Calculations on the GaN/In0.1875Al0.8125N interface on a (0001) GaN substrate with HSE06 with spin–orbit coupling yield a CBO (In0.1875Al0.8125N relative to GaN) of 0.309 eV and a calculated Eg(GaN) of 3.22 eV.

Calculations on the In0.1875Ga0.8125As0.0625Sb0.9375/Al0.625Ga0.375As0.0625Sb0.9375 interface on a (001) GaSb substrate with HSE06 with spin–orbit coupling yield a CBO (Al0.625Ga0.375As0.0625Sb0.9375 relative to In0.1875Ga0.8125As0.0625Sb0.9375) of 0.604 eV, a VBO (In0.1875Ga0.8125As0.0625Sb0.9375 relative to Al0.625Ga0.375As0.0625Sb0.9375) of 0.346 eV, a calculated Eg(In0.1875Ga0.8125As0.0625Sb0.9375) of 0.380 eV and a calculated Eg(Al0.625Ga0.375As0.0625Sb0.9375) of 1.33 eV.

With HSE06 with spin–orbit coupling, we obtain for the Si0.6875Ge0.3125/Si0.3125Ge0.6875 interface on a (110) Si substrate a CBO (Si0.3125Ge0.6875 relative to Si0.6875Ge0.3125) of 0.0468 eV, a VBO (Si0.6875Ge0.3125 relative to Si0.3125Ge0.6875) of -0.402 eV, a calculated Eg(Si0.6875Ge0.3125) of 0.848 eV and a calculated Eg(Si0.3125Ge0.6875) of 0.492 eV.

With a dielectric-dependent hybrid with spin–orbit coupling, we obtain for the K0.5Ag0.5Ta0.75Nb0.25O3/PbZrO3 interface on a (001) NdScO3 substrate (remark: this method failed a lab check: barrier for electrons) a CBO (PbZrO3 relative to K0.5Ag0.5Ta0.75Nb0.25O3) of 0.753 eV.

With HSE06 with spin–orbit coupling, we obtain for the ZnSe0.25Te0.75/MgS interface on a (110) Zn0.79Cd0.21Se substrate a CBO (MgS relative to ZnSe0.25Te0.75) of -0.0432 eV, a VBO (ZnSe0.25Te0.75 relative to MgS) of 2.54 eV, a calculated Eg(ZnSe0.25Te0.75) of 1.83 eV and a calculated Eg(MgS) of 4.33 eV.

Calculations on the In0.375Ga0.625As0.875Sb0.125/In0.25Al0.75As0.4375Sb0.5625 interface on a (001) InP substrate with HSE06 with spin–orbit coupling yield a CBO (In0.25Al0.75As0.4375Sb0.5625 relative to In0.375Ga0.625As0.875Sb0.125) of 0.900 eV, a VBO (In0.375Ga0.625As0.875Sb0.125 relative to In0.25Al0.75As0.4375Sb0.5625) of -0.0505 eV, a calculated Eg(In0.375Ga0.625As0.875Sb0.125) of 0.502 eV and a calculated Eg(In0.25Al0.75As0.4375Sb0.5625) of 1.35 eV.

Calculations on the In0.25Ga0.75As0.6875Sb0.3125/Al0.625Ga0.375As0.4375Sb0.5625 interface on a (001) InP substrate with HSE06 with spin–orbit coupling yield a CBO (Al0.625Ga0.375As0.4375Sb0.5625 relative to In0.25Ga0.75As0.6875Sb0.3125) of 0.808 eV, a VBO (In0.25Ga0.75As0.6875Sb0.3125 relative to Al0.625Ga0.375As0.4375Sb0.5625) of 0.129 eV, a calculated Eg(In0.25Ga0.75As0.6875Sb0.3125) of 0.550 eV and a calculated Eg(Al0.625Ga0.375As0.4375Sb0.5625) of 1.49 eV.

Calculations on the β-AlGaO3/β-Al1.5Ga0.5O3 interface on a (001) β-Al1.5Ga0.5O3 substrate with a dielectric-dependent hybrid with spin–orbit coupling yield a CBO (β-Al1.5Ga0.5O3 relative to β-AlGaO3) of 0.403 eV, a calculated Eg(β-AlGaO3) of 6.47 eV and a calculated Eg(β-Al1.5Ga0.5O3) of 7.04 eV.